Q: What does rev-vdW-DF2 give for an ordered monolayer of the phosphonic acid C12H24F3O3P (R-PO(OH)2 → RPO3H* + ½ H2, R = 12,12,12-trifluorododecyl) on clean ruthenium (0001) surface (3.17 molecules per nm², 1 per cell) (remark: not checked against measurements)?
A: The energy change per molecule on reaction of the gas with the uncoated surface (negative if energy is released) is -2.94 eV, the area-normalized reaction energy with respect to the uncoated substrate and the vapor (negative values favorable) is -9.3 eV/nm² and the surface work function prior to functionalisation is 5.34 eV.

Task: estimate the r2SCAN+rVV10 result for one H2 molecule in amorphous phase of Al2O3 (at one cell's bottleneck, in a ring of 5 Al and 5 O atoms, centred 1.83 Å from the nearest atom of the undisturbed glass, closest contact H to O 1.95 Å) (remark: not checked against measurements; a learned potential made the glass).
Answer: gas permeation barrier, taken as the maximum insertion energy along the easiest path through the glass with respect to the free gas 1.91 eV, activation energy for diffusion, from the most stable site to the top of the easiest path through the glass 1.74 eV and zero-point contribution to the permeation barrier 0.22 eV